Simulation summary

## rhombohedral Cd2SSe (space group R-3m), neutral S-on-Se antisite defect (S_Se), vs. pure elements, 28 atoms/cell
GGA-PBEsol results
formation energy: -0.2 eV

## monoclinic intermetallic NaLiPd6 (space group C2/m), Pt on the Pd site (Pt_Pd) (next to 3 Li, 1 Na and 8 Pd), 8.33% Pt doping, +2% biaxial strain in the (001) plane ({101} in the parent tetragonal cell)
GGA-PBEsol results
lattice constant a: 8.940 Å
lattice constant b: 3.932 Å
lattice constant c: 7.537 Å
mean distance from the doped site to its 12 nearest neighbours: 2.740 Å
change in volume per atom: 0.198 %

## orthorhombic In2GaAsSb2 (space group Imm2), (010) face, 6.7 Å slab
RPBE results
calculated smallest direct gap: 0.376 eV

## monoclinic BiSb3Se3Te3 (space group Cm), neutral Se vacancy (V_Se) (next to 6 Sb), vs. pure elements, 30 atoms/cell
BLYP+D3 results
remark: doubtful: it includes the strain energy of another functional's geometry
formation energy: 2.0 eV